Computed values

Calculations on the reaction F* + H* → HF(g) (recombinative desorption) at two bonded surface atoms (Si-F and Si-H) on Si(110) surface with all other surface sites capped by H (1.25 nm² slab cell) with transition-state theory on HSE06-D3(BJ)//r2SCAN+rVV10 (remark: r2SCAN+rVV10 missed its lab check on barriers; the products lie above the transition state) yield a log10 of k in 1/s for the activated step at a temperature of 400 °C of -8.9, a log10 of k in 1/s for the activated step at a temperature of 600 °C of -3.8, a log10 of k in 1/s for the activated step at a temperature of 800 °C of -0.6 and a log10 of k in 1/s for the activated step at a temperature of 1000 °C of 1.6.

Calculations on the reaction SiH2Cl* → SiH2* + Cl* (decomposition of an adsorbed fragment; the group's Cl moves to a surface Si atom that is three or more bonds from its site, and its Si atom bonds to a surface Ge atom that is two bonds from its site) at the two atoms of one dimer (Si-SiH2Cl and Si-Cl) on otherwise clean 2×1 surface of fully strained Si0.5Ge0.5(001) on Si, in-plane strain −2.0% (2.36 nm² slab cell) with transition-state theory on HSE06-D3(BJ)//r2SCAN+rVV10 (remark: r2SCAN+rVV10 missed its lab check on barriers; a state with two lone dangling bonds may have a lower, spin-polarized form; one random arrangement of the alloy; the reference surface relaxed to a lower form) yield a log10 of k in 1/s for the activated step at a temperature of 400 °C of 5.3, a log10 of k in 1/s for the activated step at a temperature of 600 °C of 6.9, a log10 of k in 1/s for the activated step at a temperature of 800 °C of 7.8 and a log10 of k in 1/s for the activated step at a temperature of 1000 °C of 8.5.

Calculations on the reaction O-SiH3* + O3 → O-SiH2(OOOH)* (oxidant's insertion; following O-H* + SiH3(NiPr2) → O-SiH3* + HNiPr2; the grafted Si is bonded to one O of the surface) on hydroxylated α-cristobalite SiO2(101) with 4.9 single silanols per nm² (1.63 nm² slab cell) with transition-state theory on ωB97M-V//r2SCAN+rVV10 (remark: not checked against measurements; one determinant describes ozone poorly) yield a log10[k(300 °C)/s⁻¹], starting from the adsorbed state of 7.3 and a log10[k(400 °C)/s⁻¹], starting from the adsorbed state of 8.0.